We ran PBEsol ΔSCF on r2SCAN+rVV10 geometries on an O atom (bonded to C, and to Zn of the surface) of intact adsorbed Mo(CO)6 on bare amorphous InGaZnO4 (coverage 0.86 per nm²) (remark: not checked against measurements; one small patch, and a learned potential made the glass) and found that its core-level O 1s binding-energy shift (relative to O bonded to C in gaseous hexacarbonylmolybdenum) is -0.19 eV.